crystal & system & functional & remark & mean ICOHP per I–Ge bond, added I with 1 Ge neighbours [eV] & mean I-Ge bond order (ICOBI) for added I bonded to 1 Ge \\
\hline
initially clean Ge(100)-p(2×2) with buckled dimers after adsorption of 6.3 I atoms per nm² & 1.28 nm² cell & r²SCAN+rVV10 & from a provisional projection & -5.21 & 0.97 \\